Calculated properties

[r2SCAN] Pt7Ag2 (#162), (0001)-oriented surface, t_film = 6.9 Å: average distance from each atom to its closest neighbor = 2.742 Å, slab thickness d between the centres of the outermost atoms = 4.638 Å, minimum interatomic distance = 2.722 Å
[r2SCAN] La3GaO (#12), (110)-oriented surface, t_film = 12.4 Å: average distance from each atom to its closest neighbor = 2.582 Å, slab thickness d between the centres of the outermost atoms = 11.73 Å, minimum interatomic distance = 2.252 Å